Crystal & Space group & System & Method & Result \\
\hline
hexagonal CaLaSn & P6$_3$/mmc, No. 194 & neutral vacancy on the La sublattice ($\mathrm{V_{La}}$), vs. pure elements, 36 atoms/cell & PET-OMat-S (machine-learned potential) & E$_f$ 0.6 eV \\
monoclinic PdNi$_4$ & C2/m, No. 12 & - & GGA-PBE & magnetic moment 0.6 Bohr magnetons per atom \\